an O vacancy in amorphous In-Ga-Zn oxide (In:Ga:Zn = 2:1:3), 162-atom sample no. 1 by r²SCAN (remark: a learned potential made the glass; not checked against measurements; corrected for the glass's own relaxation) → long-range diffusion barrier relative to the most stable site, q = +2 1.77 eV
an O vacancy in amorphous In-Ga-Zn oxide (In:Ga:Zn = 1:3:6), 154-atom sample no. 2 by HSE06 (relaxed in HSE06) (remark: a learned potential made the glass; not checked against measurements; corrected for the glass's own relaxation) → long-range diffusion barrier relative to the most stable site, q = +2 1.94 eV
interstitial H in amorphous In-Zn-O with an In/Zn atomic ratio of 1/1, simulation cell of 162 atoms, sample ID 3 by DD-PBE0 (remark: a learned potential made the glass; the activation energy is too high, to judge by measurements) → long-range diffusion barrier relative to the most stable site, q = +1 1.16 eV
interstitial H in amorphous Ga-Zn-O with an Ga/Zn atomic ratio of 5/1, simulation cell of 174 atoms, sample ID 2 by DD-PBE0 (remark: a learned potential made the glass; the activation energy is too high, to judge by measurements) → long-range diffusion barrier relative to the most stable site, q = +1 0.98 eV
O-vacancy defect in an a-In-Zn-O film composition of In:Zn = 2:1 (atomic), simulation cell of 168 atoms, sample ID 4 by r²SCAN (remark: a learned potential made the glass; not checked against measurements) → long-range diffusion barrier relative to the most stable site, q = +2 1.18 eV
V_O defect in amorphous In-Ga-Zn oxide, In/Ga/Zn = 1/4/1, simulation cell of 174 atoms, sample ID 1 by DD-PBE0 (remark: a learned potential made the glass; not checked against measurements; corrected for the glass's own relaxation; a lower path may be missing) → long-range diffusion barrier relative to the most stable site, q = +2 2.27 eV
V_O defect in amorphous In-Ga-Zn oxide, In/Ga/Zn = 3/1/1, simulation cell of 168 atoms, sample ID 7 by HSE (remark: a learned potential made the glass; not checked against measurements; the highest saddle's energy is only estimated; corrected for the glass's own relaxation) → long-range diffusion barrier relative to the most stable site, q = +2 0.84 eV
interstitial H in amorphous In-Ga-O with an In/Ga atomic ratio of 1/2, simulation cell of 180 atoms, sample ID 3 by HSE (remark: a learned potential made the glass; the activation energy is too high, to judge by measurements) → long-range diffusion barrier relative to the most stable site, q = +1 1.16 eV
an O vacancy in amorphous InGaZnO4 (cooled at 270 K/ps), 168-atom sample no. 3 by HISS (remark: a learned potential made the glass; not checked against measurements; corrected for the glass's own relaxation) → long-range diffusion barrier relative to the most stable site, q = +2 1.43 eV
O-vacancy defect in an a-In-Zn-O film composition of In:Zn = 1:5 (atomic), simulation cell of 150 atoms, sample ID 3 by DD-PBE0 (remark: a learned potential made the glass; not checked against measurements; corrected for the glass's own relaxation; a lower path may be missing) → long-range diffusion barrier relative to the most stable site, q = +2 1.32 eV
hydrogen interstitial (H_i) in a-In-Ga-Zn-O with In:Ga:Zn = 5:1:6, simulation cell of 162 atoms, sample ID 7 by DD-PBE0 (remark: a learned potential made the glass; the activation energy is too high, to judge by measurements) → long-range diffusion barrier relative to the most stable site, q = +1 1.23 eV
an O vacancy in amorphous In-Ga oxide (In:Ga = 3:1), 180-atom sample no. 3 by DD-PBE0 (remark: a learned potential made the glass; not checked against measurements) → long-range diffusion barrier relative to the most stable site, q = +2 1.32 eV
a-Ga2O3:H_i, simulation cell of 180 atoms, sample ID 4 by r²SCAN (remark: a learned potential made the glass; the activation energy is too high, to judge by measurements) → long-range diffusion barrier relative to the most stable site, q = +1 1.22 eV
O-vacancy defect in an a-In-Zn-O film composition of In:Zn = 1:3 (atomic), simulation cell of 153 atoms, sample ID 3 by HISS (remark: a learned potential made the glass; not checked against measurements) → long-range diffusion barrier relative to the most stable site, q = +2 2.03 eV
V_O defect in amorphous In-Ga-Zn oxide, In/Ga/Zn = 1/1/4, simulation cell of 156 atoms, sample ID 6 by HISS (remark: a learned potential made the glass; not checked against measurements; corrected for the glass's own relaxation) → long-range diffusion barrier relative to the most stable site, q = +2 1.99 eV
interstitial H in amorphous In-Ga oxide (In:Ga = 1:1), 180-atom sample no. 8 by r²SCAN (remark: a learned potential made the glass; the activation energy is too high, to judge by measurements) → long-range diffusion barrier relative to the most stable site, q = +1 1.52 eV
interstitial H in amorphous In-Ga-O with an In/Ga atomic ratio of 1/5, simulation cell of 180 atoms, sample ID 3 by HSE (remark: a learned potential made the glass; the activation energy is too high, to judge by measurements) → long-range diffusion barrier relative to the most stable site, q = +1 1.76 eV
V_O defect in amorphous In-Ga-Zn oxide, In/Ga/Zn = 2/1/2, simulation cell of 161 atoms, sample ID 1 by HISS (remark: a learned potential made the glass; not checked against measurements; corrected for the glass's own relaxation) → long-range diffusion barrier relative to the most stable site, q = +2 1.49 eV
interstitial H in amorphous In-Ga-Zn oxide (In:Ga:Zn = 3:1:2), 168-atom sample no. 5 by r²SCAN (remark: a learned potential made the glass; the activation energy is too high, to judge by measurements) → long-range diffusion barrier relative to the most stable site, q = +1 1.18 eV
hydrogen interstitial (H_i) in a-In-Ga-Zn-O with In:Ga:Zn = 10:1:1, simulation cell of 177 atoms, sample ID 7 by HISS (remark: a learned potential made the glass; the activation energy is too high, to judge by measurements) → long-range diffusion barrier relative to the most stable site, q = +1 1.69 eV
hydrogen interstitial (H_i) in a-In-Ga-Zn-O with In:Ga:Zn = 2:2:1, simulation cell of 168 atoms, sample ID 1 by HISS (remark: a learned potential made the glass; the activation energy is too high, to judge by measurements) → long-range diffusion barrier relative to the most stable site, q = +1 1.50 eV
interstitial H in amorphous In-Ga-Zn oxide (In:Ga:Zn = 5:1:3), 168-atom sample no. 2 by HSE06 (relaxed in HSE06) (remark: a learned potential made the glass; the activation energy is too high, to judge by measurements) → long-range diffusion barrier relative to the most stable site, q = +1 1.69 eV
interstitial H in amorphous Ga-Zn-O with an Ga/Zn atomic ratio of 1/5, simulation cell of 150 atoms, sample ID 2 by r²SCAN (remark: a learned potential made the glass; the activation energy is too high, to judge by measurements) → long-range diffusion barrier relative to the most stable site, q = +1 1.29 eV
an O vacancy in amorphous Ga-Zn oxide (Ga:Zn = 1:2), 156-atom sample no. 2 by r²SCAN (remark: a learned potential made the glass; not checked against measurements; corrected for the glass's own relaxation) → long-range diffusion barrier relative to the most stable site, q = +2 1.72 eV